| crystal | symmetry | system | theory | metastable transition level ε(0/-) measured from the VBM [eV] | metastable transition level ε(-/2-) measured from the VBM [eV] |
|---|---|---|---|---|---|
| monoclinic HfO2 | P21/c | Al on Hf's site next to Al on Hf's site | r2SCAN meta-GGA | 1.33 | 0.55 |